First-principles data

compound  symmetry  theory  heat of formation [eV per atom]
tetragonal Hf3ZrH8  I4/mmm  RPA@r2SCAN  -0.5